First-principles data

| Compound | Symmetry | System | Theory | Remark | Ionisation energy [eV] | experiment |
|---|---|---|---|---|---|---|
| (001) tetragonal SnGeO4 surface | P-42_1m, no. 113 | 6.1 Å film | PBEsol | - | 7.89 | - |
| InGaAs2 | P3m1 | (11-20) surface, 10.4 Å film | r2SCAN+rVV10 | - | 5.27 | - |
| monoclinic InBi2SbTe6 | Pm, no. 6 | two-dimensional (2D) nanosheet, 1 layer | r2SCAN+D3(BJ) | doubtful | 5.51 | - |
| (100) monoclinic Si5C3Ge2 surface | C2, no. 5 | 15.3 Å film | HSE06 | doubtful: the cells may differ in a second way, such as a distortion that only some of them made, so their differences needn't come from the stated change | 4.97 | - |
| (11-20) trigonal HgCdTe2 surface | P3m1, no. 156 | 11.5 Å film | HSE06 | - | 5.61 | - |
| (11-20) trigonal GaIn2P2As surface | P3m1, no. 156 | 8.2 Å film | PBE | - | 5.13 | - |
| (10-10) rhombohedral LiAgCl2 surface | R-3m, no. 166 | 5.4 Å film | HSE03 | - | 6.81 | - |
| (11-20) rhombohedral AlGa4Sb5 surface | R3m, no. 160 | 8.7 Å film | PBE+D3 | - | 4.44 | - |
| MoSeTe | P63mc | sheet, 1 layer | LDA | doubtful | 5.74 | - |
| CsReN2F2 | C2/c | (001) surface, 9.2 Å film | PBE | - | 5.23 | - |
| rhombohedral WSSe | R3m, no. 160 | two-dimensional (2D) nanosheet, 1 layer | HSE06@PBE | doubtful | 5.27 | - |
| (100) tetragonal SnSiO4 surface | P-42_1m, no. 113 | 8.9 Å film | LDA | - | 7.92 | - |
| (11-20) trigonal Zn3MgS2Se2 surface | P3m1, no. 156 | 3.9 Å film | HSE06@PBE | - | 7.02 | - |
| (010) orthorhombic TiO2 surface | Pnma, no. 62 | 7.5 Å film | PBE | - | 7.70 | TiO2 (phase not stated): ionisation energy = 7.3 eV |
| tetradymite-type Sb2SeTe2 | - | two-dimensional (2D) nanosheet, 2 layers | PBEsol+D3(BJ) | - | 4.77 | - |
| (010) orthorhombic GaAl2P2As surface | Imm2, no. 44 | 7.9 Å film | PBE | - | 5.40 | - |
| YVO4 | I41/amd | (110) surface, 10.1 Å film | LDA+U | - | 7.64 | - |
| (010) monoclinic AlGaInAs3 surface | Cm, no. 8 | 4.2 Å film | PBE | - | 5.31 | - |
| Sc5AlN6 | C2/m | (100) surface, 6.7 Å film | PBE | - | 3.26 | - |
| monoclinic AlNbO4 | C2/m | (001) surface, 18.7 Å film | WC | - | 7.00 | - |
| (100) tetragonal CaSrNa5P3 surface | I-4m2, no. 119 | 9.9 Å film | PBE | - | 2.39 | - |
| C | R-3m | sheet, 5 layers | rev-vdW-DF2 | - | 4.48 | C (graphene, P6/mmm): ionisation energy = 4.6 eV (monolayer) |
| rock-salt RbF | Fm-3m | (001) surface, 11.5 Å film | SCAN | - | 6.05 | - |
| BiSbSeTe2 | - | two-dimensional (2D) nanosheet | LDA | - | 5.44 | - |